Simulation summary

Compound & Space group & Theory & Remark & ΔE_mix vs. I-4 CdHg₄Se₅ and I-4 CdHg₄S₅ [meV/atom] \\
\hline
CdHg4Se3S2 & P1 & HSE06 & doubtful: it includes the strain energy of another functional's geometry & 5.470 \\